We ran PBEsol on Sc-substituted polar orthorhombic Hf0.5Zr0.5O2 with Sc on 12.5% of cation sites and 3.12% of the O sites vacant to compensate it ((111) film, biaxial strain ε = -2%, one quasi-random cation arrangement in a Hf14Zr14Sc4O62 cell) (remark: not checked against measurements; the polar phase is strongly distorted) and found that its calculated electronic band gap (counting any defect levels) is 3.7 eV. We ran HSE06 on r²SCAN+rVV10 geometries on polar orthorhombic HfO2 (space group 29) with a cation-site Ti fraction of 6.25% (uniform cation-plane-crossing switching path through Pbcm (oxygen crosses), (111) film, ε_biax = +3%, one quasirandom Hf30Ti2O64 cell) and found that its calculated electronic band gap (at the transition state) is 4.5 eV. We ran HSE06 on r²SCAN+rVV10 geometries on vacancy-compensated Gd-doped Hf0.5Zr0.5O2 in the antipolar Pbca structure, 6.25% Gd on cation sites, 1.56% V_O on O sites (ε_xx = ε_yy = +1% referred to the polar phase's (111) plane, this phase's own lowest-energy orientation, one SQS realization, Hf15Zr15Gd2O63) (remark: not checked against measurements; 4f levels left out) and found that its calculated electronic band gap (counting any defect levels) is 5.1 eV. We ran HSE06 on r²SCAN+rVV10 geometries on charge-compensated V-doped polar orthorhombic ZrO2 (Pca2_1) with V on 12.5% and vacancies on 3.12% of the cation sites (at zero stress, one Zr27V4O64 SQS realization, spatially uniform switching, roles of polar and spacer layers exchanged) and found that its calculated electronic band gap (at the transition state) is 3.1 eV.